DFT results

Compound, Symmetry, Case, Method, Remark, Result, measured
B2 WMo, Pm-3m, at 6 GPa, DFT-PBEsol, -, volume per atom 15 Å³ per atom, -
MnFePd3Ni3, P4mm, "(001) biaxial strain, ε = -0.5%", DFT-PBEsol, -, a-axis length 3.707 Å; c-axis length 7.264 Å; theoretical density 10.09 g cm⁻³; average distance from each atom to its closest neighbor 2.514 Å; shortest Ni–neighbor distance in the first coordination shell 2.428 Å; distance from Ni to its farthest first-shell neighbor 2.621 Å, -
PbZnSe2, R3m, under 4.5 GPa, HSE06@PBE, -, theoretical VBM–CBM gap 0.6 eV, -
CaPbTi2O6, P4mm, [110] axis strained uniaxially by -0.75%, DFT-PBE, -, theoretical Eg (direct) 2.334 eV, -
In3PAs2, Pmm2, "(001) biaxial strain, ε = +2%", DFT-r2SCAN, -, lowest optical phonon frequency at Γ (imaginary shown as negative) 44.71 cm-1, -
V7NiO12F4, Cm, -, PBE+U, -, maximum atom-resolved spin moment 1.860 Bohr magnetons, -
zinc(II) oxide, -, -, HSE06+D3(BJ)-ATM, -, theoretical Eg (direct) 2.534 eV, band gap 3.2 eV (300 K)
Li2FeO2, Immm, -, DFT-PBEsol, -, electronic DOS in a window of about ±0.2 eV centered on the Fermi energy 0.399 states/eV per atom; electron spin polarization in an energy window around EF -99.80 %; isotropic shear modulus μ (Hill approximation) 54.03 GPa; E_Hill 137.3 GPa; maximum atom-resolved spin moment 1.710 Bohr magnetons; νH 0.271, -
MnFe2PdB2, Cmm2, "(100) biaxial strain, ε = +2%", DFT-PBEsol, -, distance from Fe to its farthest first-shell neighbor 2.839 Å; strain component in the direction normal to (100) -1.883 %, -
beta-PtO2, Pnnm, -2.4% biaxial strain in the (001) plane, DFT-PBE, without LO-TO splitting, ω_max(Γ) 705 cm-1, "unstrained PtO2 (α, P-3m1): highest zone-centre phonon 560 cm⁻¹ (Eg, highest of Raman-active modes only, Raman scattering)"
LaLiH2F2, R3m, -, optB88-vdW, -, volume per atom 12 Å³ per atom, -
cubic perovskite lanthanum aluminum oxide, -, -, PBE+D3(BJ), -, theoretical VBM–CBM gap 3.5 eV, LaAlO3 (amorphous): band gap 5.6 eV
ordered Ta0.5Nb0.5N, P-3m1, -, r2SCAN+rVV10, -, electronic DOS in a window of about ±0.2 eV centered on the Fermi energy 0.177 states/eV per atom, -
PdCo, P-3m1, -, DFT-PBE, -, net magnetic moment μ 1.0 μB per atom, PdCo (phase not stated): saturation moment per atom 1.16 μB
Rb3Cl2Br, P-6m2, -, PBE+D3(BJ), -, volume per atom 37 Å³ per atom, -
Ta2NbC3, P-3m1, -, DFT-PBE, -, a-axis length 3.169 Å; c-axis length 7.758 Å; theoretical density 12.08 g cm⁻³; average distance from each atom to its closest neighbor 2.233 Å; shortest Nb–neighbor distance in the first coordination shell 2.250 Å; distance from Nb to its farthest first-shell neighbor 2.250 Å, -
carborundum, P3m1, -, r2SCAN+rVV10, doubtful: it includes the strain energy of another functional's geometry, enthalpy of formation 0.5 eV/atom, "SiC (cubic, F-43m): formation enthalpy -66.9 kJ/mol, or -0.347 eV/atom (298 K)"
anatase-type stannic oxide, -, [001] axis strained uniaxially by +2%, DFT (LDA), -, a-axis length 3.954 Å; c-axis length 10.41 Å; theoretical density 6.148 g cm⁻³; average distance from each atom to its closest neighbor 2.042 Å; shortest O–neighbor distance in the first coordination shell 2.042 Å; distance from O to its farthest first-shell neighbor 2.091 Å, "unstrained SnO2 (tetragonal, P42/mnm): density 6950 kg/m³ (293 K)"
Sr2MgReS6, Fm-3m, -, DFT-PBE, -, theoretical density 4.298 g cm⁻³; average distance from each atom to its closest neighbor 2.574 Å; a-axis length 9.631 Å; avg. NN distance at the S site (2 neighbors) 2.408 Å, -
NaBiSn2O6, C2/m, -, DFT-PBE, -, direction-averaged hole mass mh (harmonic mean) 3.229 m₀, -
LiBaLaTeO6, F-43m, -, r2SCAN+D4, doubtful, direction-averaged hole mass mh (harmonic mean) 1.299 m₀, -
wurtzite InN, P63mc, -, GFN1-xTB (tight binding), -, lowest optical phonon frequency at Γ (imaginary shown as negative) 67.87 cm-1, -
InAuAlAs3, Cm, lattice parameters set to InGaAlAs3 values, DFT-r2SCAN, -, electronic DOS in a window of about ±0.2 eV centered on the Fermi energy 0.505 states/eV per atom, -
Ge2BiSb3Te8, R3m, -, PET-OMAD-S (machine-learned potential), doubtful: it includes the strain energy of another functional's geometry, enthalpy of formation -0.1 eV/atom, -